{"formula": "GaNHF", "sg": "P-3m1", "xc": "HSE06+D3", "magnetization M [μB/atom]": 0.0}
{"formula": "(110)-oriented cubic Ga₄GeAs₃ surface", "sg": "P4̄3m", "xc": "RPBE", "DFT (RPBE) adsorption energy for H* [eV]": -0.44, "ΔE_OH* (RPBE) [eV]": -0.35, "difference in adsorption energy (H minus OH) calculated with the RPBE functional [eV]": -0.09}
{"formula": "(101)-oriented tetragonal Nb₁₀ZnAl₄ surface", "sg": "I4/m", "xc": "DFT (r2SCAN)", "surface energy γ [J/m²]": 2.3}
{"formula": "(121)-oriented orthorhombic KHgF₃ surface", "sg": "Pnma", "xc": "DFT (r2SCAN)", "surface energy γ [J/m²]": 0.3}
{"formula": "tetragonal K₂MgZnAs₂", "sg": "P4̄m2", "xc": "HSE06+D3", "theoretical E_g (direct) [eV]": 1.57, "theoretical band gap in the presence of spin-orbit coupling [eV]": 1.41, "theoretical density [g/cm³]": 3.72, "decomposition energy (negative if stable) [meV atom⁻¹]": -6}
{"formula": "rhombohedral La₃Ga₄ClF", "sg": "R3m", "xc": "r²SCAN+rVV10", "theoretical density [g/cm³]": 5.89, "decomposition energy (negative if stable) [meV atom⁻¹]": 65, "cohesive energy per atom [eV per atom]": 4.62, "total DOS at the Fermi energy [per eV per atom]": 0.49}
{"formula": "Sb4Se3S3", "sg": "Pmc21", "xc": "an optimally tuned hybrid (PBE-based, with a spin-orbit correction)", "theoretical direct–fundamental bandgap difference (optimally tuned hybrid functional) [eV]": 0.10}
{"formula": "cubic Mn₃CoN", "sg": "Pm3̄m", "xc": "DFT (r2SCAN)", "theoretical density [g/cm³]": 6.55, "decomposition energy (negative if stable) [meV atom⁻¹]": 103, "cohesive energy per atom [eV per atom]": 4.14, "total DOS at the Fermi energy [per eV per atom]": 0.41}
{"formula": "(0001)-oriented rhombohedral ScNiB₃ surface", "sg": "R3̄m", "xc": "DFT (r2SCAN)", "molecular H₂O adsorption energy (DFT, r2SCAN) [eV]": -0.41}
{"formula": "cubic MgZrRh₂", "sg": "Fm3̄m", "xc": "DFT (r2SCAN)", "area-weighted mean surface energy from the Wulff construction [J/m²]": 1.96, "flatness of the crystal's equilibrium form": 1, "elongation of the equilibrium crystal habit": 1, "equilibrium morphology sphericity": 0.95, "E_form (5 nm NP) [eV per atom]": -0.600}
{"formula": "orthorhombic GeS", "sg": "Pnma", "case": "interstitial H", "xc": "the study of a defect in HSE06 (with r²SCAN+rVV10's lattice and size correction)", "H⁺ interstitial formation energy at the valence band edge with respect to gas-phase H₂ (HSE06 hybrid functional) [eV]": 0.54}
{"formula": "tetragonal RbCuZnS₂", "sg": "I4̄m2", "xc": "r²SCAN+rVV10", "volume per atom [Å^3/atom]": 20}
{"formula": "triclinic Ag₁₆Cd₈Ge₇RuS₃₂", "sg": "P1", "xc": "r²SCANh", "magnetization M [μB/atom]": 0.0}
{"formula": "Sr16Hf15PoO48", "sg": "P-1", "xc": "r²SCAN0", "theoretical density [g/cm³]": 7.71, "decomposition energy (negative if stable) [meV atom⁻¹]": 8}
{"formula": "Sr4PbO5", "sg": "I4", "xc": "HSEsol", "magnetization M [μB/atom]": 0.0}
{"formula": "monoclinic HgBeO₂", "sg": "P2₁", "xc": "r²SCAN+rVV10", "shear modulus μ [GPa]": 32, "Young's modulus [GPa]": 85}